PdIrF6 (space group R-3) | r2SCAN | max. atomic moment 1.35 μB | saturation magnetisation μ_0M_s 0.00 T
NaCuV2Cl6 (space group R3, No. 146) | r2SCAN+U | max. atomic moment 2.48 μB | saturation magnetisation μ_0M_s 0.00 T | energy gain of the FM state over the most stable alternative spin configuration -8 meV per magnetic atom